Simulation summary

compound & space group & system & method & remark & static permittivity & experiment \\
\hline
CaSr4Se3S2 & Cm & - & GGA-PBEsol & - & 12.8 & - \\
Mg2Cd2S3Se & Cm & - & GGA-PBEsol & - & 8.2 & - \\
Mg2ZnCdHf2O8 & Imm2 & - & GGA-PBEsol & - & 15.1 & - \\
CaSiN2 & I-42d & - & GGA-PBEsol & - & 14.9 & - \\
CaHfGeO5 & C2/c & - & GGA-PBEsol & - & 25.4 & - \\
NaLi2AcP2 & P-3m1 & -4.5% biaxial strain in the (0001) plane & r2SCAN+D3(BJ) & doubtful & 21.2 & - \\
scheelite SrWO4 & - & uniaxial [110] strain of +1.5% & r²SCAN & - & 8.8 & unstrained SrWO4 (I41/a): static permittivity = 7.9 (ceramic, microwave frequency) \\
BeZn3S2Se2 & Pm & - & GGA-PBEsol & - & 9.2 & - \\